Calculated properties

With DFT-PBEsol, we obtain for an ultrathin sheet of Sn3PbS2Se2 (ε_biax = -1.5% in plane) (remark: doubtful) an electron affinity χ of 3.36 eV. With PET-MAD-S 1.6 (machine-learned potential), we obtain for Ga2B3N4As (R3m) (remark: doubtful: it includes the strain energy of another functional's geometry) a heat of formation of -0.60 eV/atom. Calculations on GaP (biaxial ε_∥ = +1%, (110) plane) with DFT-PBEsol yield a hole effective mass (harmonic mean over directions) of 0.205 m₀, an energy relative to the unstrained structure of 2.121 meV per atom and a ⟨σ_∥⟩ (tension positive) of 1.818 GPa. As measured, unstrained GaP (F-43m) has a hole mass of 0.5 m_e (298 K). With DFT-PBEsol, we obtain for perovskite SrVO3 (FM spin arrangement) (remark: doubtful) a magnetization M of 0.07 Bohr magnetons per atom. Calculations on BaIrAgIn2 (I4mm) with LAK yield a calculated energy gap of 0.00 eV. With DFT (LDA), we obtain for NiIr2 (Immm) a calculated energy gap of 0.00 eV. Calculations on Cr2VWMn4 (R-3m) (biaxial ε_∥ = +2.25%, (0001) plane) with PET-OMAD-S (machine-learned potential) yield an energy relative to the unstrained structure of 10.46 meV per atom and a ⟨σ_∥⟩ (tension positive) of 6.556 GPa. Calculations on SnO2 (P6222) with AM05 yield a CBM effective mass of 0.40 m₀. In experiments on SnO2 (rutile, P42/mnm), the electron mass is 0.24 m_e. With MACE-MPA-0 (machine-learned potential), we obtain for In2Ga2NSb3 (R3m) a bulk modulus B_0 of 50 GPa. With HSE06+D3(BJ), we obtain for a sheet of PbSnI6 (+2.4% biaxial strain in its plane) an electron affinity χ of 5.06 eV. With DFT (LDA), we obtain for TmN (Fm-3m) (remark: not the ground state) a DOS within ~0.2 eV of E_F of 2.163 states/eV per atom, an average Fermi velocity of 1.078 10⁵ m/s, a spin polarization around the Fermi energy of -96.80 % and a largest single-site spin moment (m_max) of 1.778 Bohr magnetons. Calculations on B2 AuCd (Pm-3m) (biaxial ε_∥ = +2.4%, (001) plane) with PET-MAD-S 1.6 (machine-learned potential) yield a lowest optical phonon frequency at Γ (imaginary shown as negative) of 103.1 cm-1. With DFT-PBE, we obtain for Mg3Zn3Ga4N8 (C2) a hole effective mass (harmonic mean over directions) of 0.403 m₀. With rev-vdW-DF2, we obtain for ZrW2S6 (P-3m1) a calculated density of 6.314 g/cm3, a mean nearest-neighbor separation of 2.473 Å, a cell length a of 3.376 Å, a lattice constant c of 17.36 Å and a mean bond length between the W site and its 6 nearest neighbours of 2.450 Å. With PBEsol+D3(BJ), we obtain for AlN (10 GPa) a bulk modulus B_0 of 247 GPa. Measurements on AlN (P63mc) at ambient pressure find a bulk modulus of 201 GPa (ceramic, hot pressed, 1% porosity). With DFT-PBEsol, we obtain for ScZrTaV (Pmm2) (+2.25% biaxial strain in the (001) plane, other dimensions held) a calculated energy gap of 0.00 eV. With DFT (LDA), we obtain for ZnBi2TiO6 (P4/mmm) a heat of formation of -2.02 eV/atom. With DFT-PBEsol, we obtain for CoNiB2 (P2_1/m) (-0.8% [001] uniaxial strain) a calculated energy gap of 0.00 eV. With DFT-PBE, we obtain for NiHfF6 (Fm-3m) a cell volume per atom of 16.3 Å^3/atom. Calculations on MgGeO3 (R-3) (in the MgSnO3 lattice) with rigid-ion Morse (force field) yield a bulk modulus B_0 of 77 GPa. When unstrained MgGeO3 (ilmenite, R-3) is measured, the bulk modulus is 195 GPa (powder, isothermal, diamond anvil cell XRD). Calculations on a sheet of HfTiS6 (+1% biaxial strain in its plane) with DFT-r2SCAN (remark: doubtful) yield an electron affinity χ of 5.18 eV. Calculations on SnGeO4 (P-421m) (+1.12% shear strain between [100] and [001]) with DFT-PBEsol yield a mean nearest-neighbor separation of 1.926 Å, a minimum first-shell coordination distance d_min of Ge of 1.898 Å and a d_max from Ge to its first coordination shell of 1.950 Å. With DFT-PBE, we obtain for LiAgF2 (R-3m) (remark: doubtful; without LO-TO splitting) a top zone-centre optical mode of 458 cm-1. With GLLB-SC, we obtain for ordered In0.25Ga0.25Al0.5As0.75Sb0.25 (P2_1) (1.5 GPa) a calculated minimum direct band gap of 1.533 eV.